Computed values

DFT (r2SCAN) predicts that KNaCd2Sb2 (P-3m1) has a lattice constant a of 4.833 Å, a lattice constant c of 8.961 Å, a density of 4.860 g/cm³, a mean distance to the nearest neighbour of 3.039 Å and a mean distance from Sb to its 3 nearest neighbours of 2.840 Å.